DFT results

Formula & Symmetry & Case & Method & Remark & E$_{ads}$ per Cl atom (vs. ½ Cl$_2$, negative = exothermic, ZPE excluded) [eV] \\
\hline
tungsten disilicide & I4/mmm & free-standing 1.14 nm thick (110) film, slab of 5 atomic layers, ordered Cl adlayer (5.6 atoms/nm²) on the top surface & r2SCAN & not checked against measurements & -2.25 \\
copper dialuminide & I4/mcm & free-standing 1.1 nm thick (100) film, 11-atomic-layer slab with two Al-terminated surfaces, each cleaved 1.09 Å above the underlying Al layer, top side carrying an ordered Cl adlayer of 3.5 × 10¹⁴ atoms/cm² & RPBE on rescaled r2SCAN geometries & not checked against measurements; partly reconstructed from the ideal cut & -2.41 \\
nickel monosilicide & Pnma & free-standing 1.11 nm thick (001) film, 16 atomic layers thick, terminated on each side by Si 0.59 Å above the next Ni plane before relaxation, ordered top-side Cl adsorption at 5.9×10¹⁴ atoms/cm² & RPBE on rescaled r2SCAN geometries & not checked against measurements & -2.06 \\